First-principles data

MS0 predicts that Cu$_4$ZnCdPb$_2$Te$_8$ (space group Amm2) (remark: doubtful: it includes the strain energy of another functional's geometry) has a mixing energy relative to Cu$_2$CdPbTe$_4$ and Cu$_2$ZnPbTe$_4$ in the I$\bar{4}$2m structure of 1.869 meV per atom.